When Ba2TiRuO6 in No. 225 is calculated with DFT (r2SCAN), the shear modulus μ is 106 GPa, the E is 267 GPa, the Poisson's ratio is 0.26, the density is 6.76 g cm⁻³, the bulk modulus is 184 GPa and the A^U is 0.01.
We ran DFT (r2SCAN) on SrRhIn2Al2 in No. 51 and found that its σ_abs/V for a small spherical nanoparticle in water at λ = 400–700 nm is 12 μm²/μm³ and its σ_abs/V for a small spherical nanoparticle in water at λ = 700–1350 nm is 4.7 μm²/μm³.
When La2Ni4CuAs3 in No. 115 is calculated with DFT (r2SCAN), the mean atomic volume is 16.6 Å^3/atom.
When Y2Pt4ZnAl3 in No. 115 is calculated with DFT (r2SCAN), the Y 4d orbital occupancy per atom is 2.0, the centre of gravity of the occupied Y 4d states with respect to the Fermi energy is -2.79 eV, the Pt 5d orbital occupancy per atom is 9.1, the centre of gravity of the occupied Pt 5d states with respect to the Fermi energy is -3.99 eV, the Zn 3d orbital occupancy per atom is 9.9 and the centre of gravity of the occupied Zn 3d states with respect to the Fermi energy is -7.45 eV.
We ran DFT (r2SCAN) on Pu2ClF4 in No. 166 and found that its formation energy from the elements is -3.71 eV atom⁻¹.
We ran DFT (r2SCAN) on V4CAs2 in Pbam and found that its shear modulus μ is 107 GPa, its E is 260 GPa, its Poisson's ratio is 0.22, its density is 6.65 g cm⁻³, its bulk modulus is 150 GPa and its A^U is 0.33.
We ran r²SCAN+rVV10 on Sr3Pm2UP6 in No. 12 and found that its energy offset between the first and second valence bands is 0.17 eV.
We ran r²SCAN+rVV10 on Cs2InAmI6 in No. 225 and found that its magnitude of the Am spin magnetic moment with spin-orbit coupling is 6.13 μB.
We ran DFT (r2SCAN) on Co4ZnGa3 in No. 123 and found that its shortest Co–Ga distance is 2.44 Å and its shortest Co–Zn distance is 2.50 Å.
When Ti3Zn2Al4 in C2/m is calculated with DFT (r2SCAN) (remark: metallic, and in good metals electrons carry most of the heat), the Pugh's ratio B/G is 1.34, the longitudinal sound velocity v_L is 7.23 km s⁻¹, the transverse sound velocity is 4.42 km s⁻¹, the mean sound velocity v_m is 4.88 km s⁻¹, the Debye characteristic temperature is 583 K and the κ_min is 1.4 W/(m·K).
We ran r²SCAN with spin–orbit coupling on LiPdF5 in No. 15 and found that its hole-band spin splitting is 0.00 meV, its spin-splitting coefficient α_VB is 0.00 eV Å, its conduction-band spin splitting is 0.00 meV and its conduction band spin splitting parameter α_c is 0.00 eV Å.
When SrCu5Zn7 in Imm2 is calculated with DFT (r2SCAN), the shear modulus μ is 18.5 GPa, the E is 52.1 GPa, the Poisson's ratio is 0.41, the density is 7.50 g cm⁻³, the bulk modulus is 92.6 GPa and the A^U is 13.
When EuV2PoO8 in No. 119 is calculated with DFT (r2SCAN), the E_coh is 5.46 eV atom⁻¹, the density is 5.88 g cm⁻³ and the E_form (SOC) is -2.376 eV atom⁻¹.
When Rb3Ho2ErTe6 in No. 12 is calculated with r²SCAN+rVV10, the shortest Er–Te distance is 3.07 Å, the shortest Ho–Te distance is 3.08 Å and the shortest Rb–Te distance is 3.60 Å.
When MgGaAl in No. 216 is calculated with DFT (r2SCAN), the average QTAIM atomic volume of Mg is 6.7 Å^3, the average QTAIM atomic volume of Ga is 36.5 Å^3 and the average QTAIM atomic volume of Al is 16.2 Å^3.
When MgNiCo3O8 in No. 166 is calculated with r²SCAN+U, the shortest Co–O distance is 1.87 Å, the shortest Mg–O distance is 2.04 Å and the shortest Ni–O distance is 2.07 Å.